Computed values

lone Pt ad-atom directly on RuO2(110), with no layer in between by rev-vdW-DF2 (remark: the same calculation in r2SCAN+rVV10 missed its lab check on barriers; the search for paths was incomplete; a saddle lies slightly off the traced path) -> surface migration energy by the hopping mechanism, easiest direction 0.831 eV, hopping barrier in the direction with the second-lowest diffusion barrier 0.896 eV
interstitial H near the interface of SiO2 on relaxed Si0.25Ge0.75(001), 0.6 Å into the Si0.25Ge0.75 from interface 2, bonded to 2 Si at charge +1, bonded to 1 Si at charge -1 by HSE06 (remark: one site in one model; one charge is only metastable; its rebonding leaves an atom further out short of a bond; this method missed its lab check) -> ε_vert(0→-1) − E_VBM(Si0.25Ge0.75) 0.37 eV, Franck-Condon relaxation energy in charge state -1 after the vertical transition from 0 0.41 eV, total mass-weighted displacement, 0/-1 4.3 amu^½ Å